HfZrO4 [Pc, no. 7], complex of strontium substituting for hafnium and scandium substituting for hafnium (Sr_Hf–Sc_Hf), polar orthorhombic phase, Hf and Zr in alternate (001) planes, charge 0, spin 1/2, about C1 symmetry, nucleus: Sc with 7 O at 2.02 to 2.27 Å, part of the defect, 3.75 Å from the atom with the most spin / r2SCAN on HSE06 geometries (remark: a lower, rearranged state exists) / net spin within the atom's Voronoi cell 0.000 electrons